[r2SCAN+rVV10] I4_1/amd TiO2(101) covered by Pnma PdSi(011) (remark: this method failed a lab check: work of separation): work of interfacial separation = 1.29 J m⁻²
[r2SCAN+rVV10] Fddd SrN6(011) covered by Fm-3m NaBr(100): work of interfacial separation = 0.266 J m⁻², minimum distance across the interface d_min = 2.48 angstrom, interfacial dipole = -0.399 eV
[r2SCAN+rVV10 with HSE06 band edges] Pm-3m ScF3(110)/Pnma Sb2S3(100) junction: valence band step from Sb2S3 to ScF3 = -5.12 eV, conduction band step from Sb2S3 to ScF3 = 1.88 eV
[r2SCAN+rVV10 with HSE06 band edges] R-3c Al2O3(01-12) on P-31m SrSb2O6(10-11): valence band step from SrSb2O6 to Al2O3 = 0.445 eV, conduction band step from SrSb2O6 to Al2O3 = 3.79 eV